DFT results

## CH3C(CH2)NCHC adsorbed on Si-terminated NiSi2(111)
rev-vdW-DF2 results
q$_{Bader}$(ads): -1.77 e
adsorbate-induced work function change, one adsorbate per 1.15 nm²: -0.94 eV
maximum harmonic vibrational wavenumber of the adsorbate: 3043 1/cm

## 4H-SiC, fluorine–fluorine complex ($\mathrm{F_{C}}$–$\mathrm{F_{i}}$), 4H polytype, charge 0, on the C site with 4 Si at 1.89 Å, atom: Si with 1 F at 1.74 Å and 3 C at 1.83 to 1.85 Å, 1.7 Å from the defect
DFT (r2SCAN) results
Si Bader charge q (ground state): 2.78 e
shift in the QTAIM atomic charge of Si from its value in the defect-free crystal: 0.04 e

## monoclinic (P21/c) ZrO2 with Sr on 3.12% of the cation sites and compensating vacancies on 1.56% of the O sites, clamped to the polar phase's (001) plane at -3% biaxial strain, in its own lowest orientation, one quasi-random Zr31SrO63 cell
HSE06 on r2SCAN+rVV10 geometries results
remark: not checked against measurements
relative energy with respect to the ferroelectric Pca2_1 film: -34.5 meV per formula unit

## a free-standing (100) film of 8 cation layers cut from tetragonal (P42/nmc) HfO2, indexed on a 3.6 × 3.6 × 5.2 Å cell, with 5 H2O taken up on each face per 37 Å² cell
LDA on r2SCAN+rVV10 geometries results
remark: not checked against measurements; it may have no barrier to the lower form; only metastable
excess energy over the bulk monoclinic (P21/c) polymorph and free H$_{2}$O molecules at 0 K: -291.8 meV per cation

## NiAs-type RhBi, crystal structure from r2SCAN
r2SCAN + Boltzmann transport with a constant relaxation time results
remark: this method missed its lab check on Hall coefficients for a constant mean free path; the lattice has imaginary phonons at 295 K in one or more functionals; the mean Hall coefficient's sign depends on the scattering that is assumed
ordinary Hall coefficient R$_{0}$ at 295 K in a weak field parallel to a (negative for electron-like carriers): 0.384 ×10⁻¹⁰ m³/C
weak-field ordinary Hall constant at 295 K for a c-axis field (positive if hole-like): 1.07 ×10⁻¹⁰ m³/C
orientation-averaged normal Hall coefficient at 295 K (low field, negative for n-type conduction): 0.612 ×10⁻¹⁰ m³/C

## Cl_O in amorphous In-Ga-Zn-O (In:Ga:Zn = 4:2:3), In–O bond distances of 2.07, 2.10 and 2.17 Å at this oxygen site before the defect is introduced
HSE06 (relaxed in HSE06) results
remark: a learned potential made the glass; not checked against measurements; one site in one model; the ion has left its site, so it's more like an interstitial near a neutral vacancy
(+/−) level's depth below the conduction band minimum: -0.70 eV

## amorphous HfSiO4, reaction Hf-O + H2 → Hf-H + H-O of one molecule with one Hf-O bond, at one 1.94 Å bond picked for a low transition state and for a low product, with the attacked Hf bonded to 7 O, and the leaving O to 2 Hf at an angle of 122° to the bond
r2SCAN+rVV10 results
remark: barely checked against measurements; a learned potential made the glass; other bonds change too; probably about 0.2 eV too low, to judge by coupled cluster on molecules; the search is unsure in glasses with a metal; the attacked bond doesn't fully break
reaction barrier measured from the free molecule and the empty glass: 1.00 eV
energy barrier relative to the most stable pre-reaction complex at the bond: 0.64 eV

## gaseous FeH2(CO)2⁺, quartet, rearranged, cation of: dicarbonyldihydridoiron
ωB97X-D3(BJ) results
shortest iron–hydrogen distance: 3.481 Å
shortest iron–carbon distance: 1.902 Å

## a-In-Zn-O (cation ratio In:Zn = 1:3), Zn atom (neighbours O at 1.91, 2.00, 2.07 and 2.41 Å; H at 1.65 Å; nearest metal Zn at 2.86 Å; 1.65 Å from the defect) at an O vacancy holding one H (charge -1; as H on metal; the missing O was bonded to 4 Zn; nearest metals Zn at 1.3 Å, Zn at 1.7 Å, Zn at 1.7 Å, Zn at 2.8 Å and In at 3.3 Å)
HSE06 ΔSCF on r2SCAN geometries results
remark: not checked against measurements; a learned potential made the glass; it may ionize in a larger cell; metals trap two of the electrons, and in HSE06 such forms are almost never as stable as charge +1; includes a lasting rearrangement of the glass; without the cell's charged background, about 0.2 eV higher per unit of positive charge
XPS chemical shift ΔE$_{b}$ of the Zn 2p level relative to its mean in the defect-free film: -0.30 eV

## bare TiN(100), H2 adsorbed on a full inhibitor layer of bis(dimethylamino)dimethylsilane (bound by SiMe2(NMe2)2 → SiC4H12N* + C2H6N*; 1.1 per nm²), 1.78 nm² cell
r2SCAN+rVV10 results
remark: this method missed its lab check on layers' densities and losses
energy change on adsorption of the intact molecule (negative if bound): -0.07 eV

## interstitial O at the Σ11 (113)[1-10] symmetric tilt grain boundary in L12 Al3Sc, one solute per 1.11 nm² of boundary area
RPBE results
remark: not checked against measurements
segregation energy at the most stable site, relative to an interstitial site in bulk Al$_{3}$Sc (negative = favourable): -0.98 eV

## a-Al$_{2}$O$_{3}$ with an OH site density of 7.2 sites/nm², reaction [C2H5S]* + MoO2Cl2 → Cl* + [C2H5S]MoO2Cl at a full inhibitor layer of ethanethiol (bound by EtSH + OH* → C2H5S* + H2O; 4.5 per nm²), less one molecule per cell,, supercell area of 1.11 nm²
HSE06-D3(BJ)//r2SCAN+rVV10 results
remark: not checked against measurements; one patch of a glass that a learned potential made; the slab has a lower form
transition-state energy referenced to the reactants at infinite separation: -0.70 eV
ΔE‡ (from the adsorbed state): 0.59 eV
ΔE$_{r}$ for forming the adsorbed products from the non-interacting reactants: -1.29 eV
reaction energy from the separated reactants to the separated products: -0.29 eV

## (001)-(2×1) surface of Si, clean away from the reaction site, reaction SnH2* → Sn* + H2(g) (elimination from an adsorbed fragment; the group's H leaves with one of its own H atoms) bridging neighbouring atoms of two dimers in one row (Si and Si), surface supercell of 2.36 nm²
r2SCAN+rVV10 results
remark: not checked against measurements; a state with two lone dangling bonds may have a lower, spin-polarized form
E$_{a}$: 1.71 eV
reverse activation energy from the adsorbed products: 1.42 eV

## SiN(a) → N(a) + Si(a) on the CoSi$_{2}$(111) surface terminated by Si
optB88-vdW//rev-vdW-DF2 results
remark: not checked against measurements; the surface itself rearranges
surface reaction energy ΔE, each adsorbate in its own cell: 0.95 eV

## a-InGaZnO (In:Ga:Zn = 3:1:1), O vacancy holding one H (charge 0; as H on metal; the missing O was bonded to 3 In; nearest metals In at 2.0 Å, In at 2.1 Å, In at 2.1 Å, Ga at 3.5 Å and In at 3.8 Å)
LAK on r2SCAN geometries results
remark: not checked against measurements; a learned potential made the glass; it may ionize in a larger cell; this form is never the stable one in HSE06
standard deviation of the full EPR spectrum due to In, Ga and H hyperfine splittings: 496.5 mT
rms width of the whole ESR spectrum from In, Ga and H hyperfine coupling with the dominant nucleus omitted: 25.4 mT
unpaired-spin participation ratio relative to the cell size (about 170 atoms): 0.034

## bare Cu(111) surface, C atom (bonded to 2 O and C) of intact adsorbed CF3COOH, surface coverage 1.14 nm⁻²
r2SCAN ΔSCF on r2SCAN+rVV10 geometries results
remark: not checked against measurements
ΔBE(C 1s) vs. C bonded to 2 O and C in CF$_{3}$COOH(g) after adding Φ of the adsorbate-free surface: -3.74 eV
initial-state component of the C 1s binding-energy shift with respect to C bonded to 2 O and another C in the free CF$_{3}$COOH molecule (vacuum-referenced by adding the adsorbate-free surface's work function): 0.72 eV
final-state contribution to the C 1s core-level shift relative to C bonded to 2 O and C in gas-phase CF$_{3}$COOH after adding the work function of the adsorbate-free surface: -4.46 eV